r²SCAN gives PdSnGe (space group P4/nmm) a magnetic moment per atom of 0.00 μB per atom.
HSE predicts that BiRuO4 (space group P2_1) has a computed Eg (direct) of 1.70 eV.
diffusion Monte Carlo on cohesion (with LDA's fixed nodes) gives Ca5P8 (space group C2/m) a cohesive energy E_coh from diffusion quantum Monte Carlo of 3.75 eV/atom.
r2SCAN+rVV10 predicts that Au2WSiTe5 (space group P-1) has a ΔEf of 0.02 eV/atom.
r2SCAN+rVV10 gives Mg3SnP2Se2 (space group P4/mmm) a ΔEf of -0.77 eV/atom.
r2SCAN+rVV10 predicts that Cu3SF (space group P212121) has a computed band gap Eg of 0.69 eV.
r2SCAN+U predicts that La2TbTiO6 (space group Ibca) has a ρ_calc of 6.16 g/cm3 and a decomposition energy ΔEd (compound minus competing phases) of 150 meV per atom.
HSE predicts that KBe2TaO5 (space group R3m) has a computed Eg (direct) of 4.95 eV.
r2SCAN+rVV10 gives a (14-50)-oriented surface of S (space group R-3) a surface energy γ of 0.19 J/m².
r²SCAN predicts that ZnSi2O5 (space group Cmme) has a ρ_calc of 2.85 g/cm3, a decomposition energy ΔEd (compound minus competing phases) of 34 meV per atom and an energy of cohesion of 5.78 eV/atom.
r2SCAN+U gives SrZnO2 (space group Cmcm) a ΔEf of -2.39 eV/atom.
r²SCAN gives Cu3GaO6 (space group P21/c) a mean atomic volume of 11.2 Å^3/atom.
r²SCAN gives the (11-20) surface of Mg2ZnP2 (space group P3m1) a surface energy γ of 0.88 J/m².
r²SCAN predicts that Co12Pd4N3 (space group I4/mmm) has a mean atomic volume of 11.1 Å^3/atom.
r²SCAN gives Li2Mn4GaGe (space group P4/mmm) an incompressibility of 71 GPa.
r²SCAN gives CrBe3 (space group Pm-3m) a ΔEf of -0.07 eV/atom.